Formula  Case  Theory  Remark  Result
GaEt3 adsorbed on bare Ti(0001)  coverage 0.84 per nm², intact  r2SCAN+rVV10  the slab's magnetism is unchecked; the slab's magnetism is probably much exaggerated; at best metastable, as a reacted form is lower in r2SCAN+rVV10  shortest bond from adsorbate Ga to surface Ti 2.67 Å; shortest bond from adsorbate C to surface Ti 2.09 Å; shortest bond from adsorbate H to surface Ti 1.97 Å; largest change in Ga-C bond length on adsorption 0.268 Å; largest change in C-H bond length on adsorption 0.055 Å; largest change in C-C bond length on adsorption -0.020 Å
GaCl3 on unpassivated TiN(100)  coverage 0.86 per nm², intact  r2SCAN+rVV10  partly dissociated, with a bond stretched by over 18%; at best metastable, as a reacted form is lower in r2SCAN+rVV10  shortest bond from adsorbate Ga to surface Ti 2.98 Å; shortest bond from adsorbate Cl to surface Ti 2.44 Å; largest change in Ga-Cl bond length on adsorption 0.547 Å